{"compound": "Ru migration in bulk fcc Ir", "method": "r2SCAN", "remark": "this method missed its lab check; not relaxed in its magnetic state", "migration barrier of the pair of substitutional Ru and a vacancy on Ir sites [eV]": 2.76}